Simulation summary

| formula | symmetry | case | method | remark | result | observed |
|---|---|---|---|---|---|---|
| LuTi8Nb8Sb7O48 | P1 | - | r²SCANh | - | calculated energy band gap 3.3 eV | - |
| Dy<sub>3</sub>Mn<sub>2</sub>Co<sub>7</sub> | R-3m | - | r2SCAN | - | mean energy for a set of vacant lattice sites 1.70 eV | - |
| PdCu<sub>3</sub>Ga<sub>8</sub> | P4/mmm | - | MS2 | - | D<sub>calc</sub> 7.73 g cm⁻³; DOS(E<sub>F</sub>) 0.27 per eV per atom | - |
| rhombohedral Bi | R-3m | (02-21)-oriented surface | r2SCAN | perhaps lowered by a distortion | E<sub>surf</sub> 0.3 J/m² | Bi (phase not stated): mean surface energy 0.521 J/m² (512 K, in vacuum or argon) |
| NaB<sub>3</sub> | P4/mbm | substitutional zirconium on the sodium site | r²SCAN, against HSE06's band edges | - | depth of the donor charge transition level from the CBM 0.22 eV; depth of the deepest CTL from the closest band edge 0.51 eV | - |
| ordered PbZr<sub>0.4</sub>Ti<sub>0.6</sub>O<sub>3</sub> | Cm | (11-2)-oriented surface | r2SCAN | - | E<sub>surf</sub> 0.9 J/m² | - |
| Hf<sub>2</sub>Te | C2/m | (001)-oriented surface | RPBE | - | adsorption energy of atomic hydrogen at the GGA-RPBE level -0.55 eV; adsorption energy of atomic sulfur at the GGA-RPBE level -2.10 eV; ΔE_H* − ΔE_S* (RPBE) 1.55 eV | - |
| elpasolite Cs<sub>2</sub>LiLaCl<sub>6</sub> | - | - | r²SCAN+rVV10 | - | formation enthalpy -2.5 eV/atom | - |
| AgCdAsO<sub>4</sub> | Pnma | (201)-oriented surface, on: cation | r2SCAN | - | H<sub>2</sub>O adsorption energy (ΔE<sub>ads</sub>) at a cationic metal or metalloid center -0.98 eV; NH<sub>3</sub> adsorption energy (ΔE<sub>ads</sub>) at a cationic metal or metalloid center -1.26 eV; relative energy of adsorption ΔE<sub>ad</sub>(H<sub>2</sub>O) − ΔE<sub>ad</sub>(NH<sub>3</sub>) at a surface metal or metalloid ion 0.28 eV | - |
| ZrPt | Cmcm | temperature: 1200 | PET-MAD, by heating in classical dynamics | - | first structural phase transition temperature (change in average-structure symmetry, MD with a universal MLIP) 112 K | - |
| MnPd<sub>2</sub> | Pnma | - | a learned potential, on slabs that it relaxed and DFT didn't | - | weighted surface energy ⟨γ⟩ from the Wulff construction (slabs optimised with an ML potential, not with DFT) 1.81 J/m²; relative area of the predominant {hkl} family on the equilibrium crystal shape (ECS), from MLIP-optimized slabs without DFT reoptimization 23 %; flatness of the equilibrium crystal shape from slabs relaxed with a machine-learning potential rather than DFT 1.001; equilibrium crystal shape (ECS) elongation from MLFF-relaxed slabs without DFT relaxation 1; Wulff shape sphericity (MLIP-relaxed slabs, no DFT relaxation) 0.96 | - |
| ZnCr2O4 | Fd-3m | - | r2SCAN | - | incompressibility 200 GPa | bulk modulus 183.1 GPa (spinel) |